According to r2SCAN+U+rVV10, CoMnBr₄ [C2/m, monoclinic] has a maximum integrated spin magnetization within an atomic sphere of 4.55 Bohr magnetons.
At the r2SCAN+rVV10 level, C₈H₂Cl₂N₂O₂ [Pnma, orthorhombic] shows a mean net atomic charge of C from Bader analysis of 0.50 e, a mean net atomic charge of H from Bader analysis of 0.66 e, a mean net atomic charge of O from Bader analysis of -1.22 e, a mean net atomic charge of N from Bader analysis of -1.30 e and a mean net atomic charge of Cl from Bader analysis of -0.16 e.
At the DFT (r2SCAN) level, TiZnGa [P6̄m2, hexagonal] shows an E_f of -0.39 eV/atom.
According to r2SCAN+rVV10 shifted to the HSE06 gap, Cs2CdPdCl6 [I4/mmm] has a theoretical absorption onset relative to the band gap of 0.43 eV, an absorption threshold for vertical transitions at α = 10 μm⁻¹ of 2.31 eV, an absorption coefficient at 589 nm from direct transitions of 0.00 per μm and a maximum theoretical PV efficiency for a 0.5-micrometer-thick absorber (direct absorption only) of 12.4 %.